Calculated properties

WMo6 (space group C2/m), (100) surface, 9.0 Å film / GGA-PBE / work function 4.0 eV
Ti2SiGe(100) (space group C2/m), 4.4 Å thick / WC / work function 3.7 eV